First-principles data

PBEsol gives Ti3SiO8 (No. 65) (+3.6% shear, axes [010] and [100]) (remark: doubtful) an electron effective mass of 1.07 electron masses.

PBEsol predicts that Sn2PbBaO6 (No. 123) has an electron effective mass of 0.23 electron masses.

PBEsol gives BaFCl (No. 129) ((100) in-plane biaxial strain of -1%) an electron effective mass of 0.54 electron masses.

r2SCAN predicts that YIn2AlO6 (R3) (+1.6% uniaxial strain along [0001], other dimensions held) has an electron effective mass of 0.32 electron masses.

RPBE gives orthorhombic strontium dihydride ((001) in-plane biaxial strain of -1.2%) an electron effective mass of 0.62 electron masses.

PBE+D3(BJ) predicts that Ga8Se5S3 (No. 156) has an electron effective mass of 0.18 electron masses.

LDA gives SnZr2HfO8 (No. 21) an electron effective mass of 0.98 electron masses.

GLLB-SC gives 2H-tungsten(IV) selenide ((0001) in-plane biaxial strain of -2%) an electron effective mass of 0.41 electron masses.

LAK gives rutile GeO2 (P42/mnm) an electron effective mass of 0.25 electron masses.

rSCAN predicts that TlNaCl3 (No. 225) has an electron effective mass of 0.29 electron masses.

r2SCAN predicts that a 2D sheet of HfTe2I2 has an electron effective mass of 0.78 electron masses.

GLLB-SC predicts that elemental silicon clathrate VIII has an electron effective mass of 0.52 electron masses. In experiments on Si (phase not stated), the electron mass is 0.19 m_e (lowest value of the anisotropic mass).

PBE+D3 gives zinc-blende gallium monophosphide (remark: doubtful) an electron effective mass of 0.31 electron masses. Experiment gives GaP (F-43m) an electron mass of 0.25 m_e (n-type, cyclotron mass, B along [100], pulsed-field cyclotron resonance).

PBE predicts that carborundum (No. 186) has an electron effective mass of 0.42 electron masses. Experimentally, SiC (α, P63mc) has an electron mass of 0.6 m_e (averaged effective mass).

r2SCAN predicts that In3Ga2P4As (R3m) has an electron effective mass of 0.07 electron masses.

PBEsol predicts that Al3As2Sb (No. 8) (remark: doubtful) has an electron effective mass of 0.32 electron masses.